Computed values

We ran DFT (r2SCAN) on ZrFeGa [Imma] and found that its EFG Vzz (Zr) is 2.32 ×10²¹ V/m², its Zr quadrupolar asymmetry parameter ηQ is 0.80, its absolute value of the nuclear quadrupole coupling constant of zirconium is 9.85 MHz, its max. NQR freq. (Zr) is 2.69 MHz, its EFG Vzz (Fe) is -2.63 ×10²¹ V/m² and its Fe quadrupolar asymmetry parameter ηQ is 0.15. When Cu4Zn5Ga [C2/m] is calculated with DFT (r2SCAN), the imaginary part of the interband dielectric function at 0.5 eV is 89, the imaginary part of the interband dielectric function at 0.75 eV is 71, the imaginary part of the interband dielectric function at 1 eV is 48, the imaginary part of the interband dielectric function at 1.25 eV is 31, the imaginary part of the interband dielectric function at 1.5 eV is 27 and the imaginary part of the interband dielectric function at 2 eV is 16.